DFT results

When Cr on B's site in BN (F-43m) (charge +1, spin 1, about Td symmetry, nucleus: N with 3 B at 1.56 Å and 1 Cr at 1.77 Å, 1.77 Å from the atom with the most spin, mean of 4 alike) is calculated with hybrid DFT (HSE06), the isotropic ¹⁴N hfcc is -4.36 MHz, the ¹⁴N dipolar HFCC A_dip (A∥ = A_iso + 2A_dip) is -1.14 MHz, the e²Qq/h (¹⁴N) is -0.53 MHz, the η is 0.00, the net spin within the atom's Voronoi cell is -0.019 electrons and the PAW-sphere s spin population of the atom is -0.004 electrons.